First-principles data

Calculations on a complex of a nitrogen atom occupying an oxygen lattice site and a chlorine atom occupying an oxygen lattice site in monoclinic O2Zr [P2_1/c] (charge 0, on the O site with 3 Zr at 2.05 to 2.16 Å and the O site with 4 Zr at 2.15 to 2.27 Å, atom: Cl with 5 Zr at 2.44 to 3.29 Å and 9 O at 2.63 to 3.04 Å, part of the defect) with HSE06 ΔSCF on r2SCAN geometries (remark: such values missed their lab check, which had only other elements) yield a core-level Cl 2p binding-energy shift (relative to Cl on O's site at charge +1) of -0.17 eV.

With r2SCAN ΔSCF, we obtain for a complex of a chlorine atom occupying an oxygen lattice site and a carbon atom occupying an aluminum lattice site in sapphire (Al2O3) (charge +2, atom: Cl with 3 Al at 2.15 to 2.28 Å, 1 C at 2.60 Å and 6 O at 2.62 to 2.72 Å, part of the defect) (remark: such values missed their lab check, which had only other elements) a core-level Cl 2p binding-energy shift (relative to Cl on O's site at charge +1) of -0.93 eV, an initial-state part of the Cl 2p shift (relative to Cl on O's site at charge +1) of -0.89 eV and a final-state (screening) part of the Cl 2p shift (relative to Cl on O's site at charge +1) of -0.04 eV.

With PBEsol ΔSCF on r2SCAN geometries, we obtain for a complex of a chlorine interstitial defect and a carbon substitutional in diamond cubic Si [Fd-3m] (charge -1, atom: Cl with 1 Si at 2.04 Å and 1 C at 2.49 Å, part of the defect) (remark: such values missed their lab check, which had only other elements; one k-point can split like atoms by about 0.3 eV) a core-level Cl 2p binding-energy shift (relative to interstitial Cl at charge +1) of -1.76 eV.

Calculations on Cl on S's site next to N on S's site in 2H-WS2 [P63/mmc] (2H polytype, at the measured lattice, charge 0, atom: Cl with 3 W at 2.52 Å, 1 N at 2.77 Å and 6 S at 3.16 to 3.17 Å, part of the defect) with r2SCAN ΔSCF (remark: such values missed their lab check, which had only other elements) yield a core-level Cl 2p binding-energy shift (relative to Cl on S's site at charge +1) of -1.01 eV, an initial-state part of the Cl 2p shift (relative to Cl on S's site at charge +1) of -0.95 eV and a final-state (screening) part of the Cl 2p shift (relative to Cl on S's site at charge +1) of -0.06 eV.

Calculations on a complex of a fluorine interstitial defect and a chlorine atom occupying a carbon lattice site in 4H-CSi (4H polytype, charge 0, on the C site with 4 Si at 1.88 to 1.90 Å, atom: Cl with 3 Si at 2.06 to 2.47 Å and 1 F at 2.19 Å, part of the defect) with PBEsol ΔSCF on r2SCAN geometries (remark: such values missed their lab check, which had only other elements) yield a core-level Cl 2p binding-energy shift (relative to Cl on C's site at charge +3) of -2.12 eV.

Calculations on a complex of an oxygen atom occupying a sulfur lattice site and a chlorine atom occupying a sulfur lattice site in molybdenite (MoS2) [P6_3/mmc] (2H polytype, at the measured lattice, charge +1, atom: Cl with 3 Mo at 2.48 Å, 1 O at 2.74 Å and 6 S at 3.18 Å, part of the defect) with r2SCAN ΔSCF (remark: such values missed their lab check, which had only other elements) yield a core-level Cl 2p binding-energy shift (relative to Cl on S's site at charge +1) of -0.13 eV, an initial-state part of the Cl 2p shift (relative to Cl on S's site at charge +1) of -0.13 eV and a final-state (screening) part of the Cl 2p shift (relative to Cl on S's site at charge +1) of 0.00 eV.